{"formula": "Bi4Rh", "sg": "P4/nbm", "xc": "r2SCAN+rVV10", "partial DOS of Rh 4d states at EF per eV and Rh atom": 0.54, "partial DOS of Bi 6s states at EF per eV and Bi atom": 0.057, "partial DOS of Bi 6p states at EF per eV and Bi atom": 0.47}